First-principles data

| Compound | Space group | Theory | Result |
|---|---|---|---|
| ScMgIrCu | F-43m, No. 216 | r²SCAN | nearest-neighbour bond length d(Mg–Ir) 2.74 Å; nearest-neighbour bond length d(Sc–Cu) 2.74 Å; nearest-neighbour bond length d(Sc–Ir) 2.74 Å |
| LiMnScF6 | P-31c, No. 163 | r2SCAN+U | nearest-neighbour bond length d(Li–F) 2.02 Å; nearest-neighbour bond length d(Sc–F) 2.02 Å; nearest-neighbour bond length d(Mn–F) 2.14 Å |
| Gd2MgCoO6 | R-3, No. 148 | r2SCAN+U | nearest-neighbour bond length d(Co–O) 1.87 Å; nearest-neighbour bond length d(Mg–O) 2.02 Å; nearest-neighbour bond length d(Gd–O) 2.28 Å |
| AgZnF3 | Pm-3m | r²SCAN | nearest-neighbour bond length d(Zn–F) 1.99 Å; nearest-neighbour bond length d(Ag–F) 2.82 Å |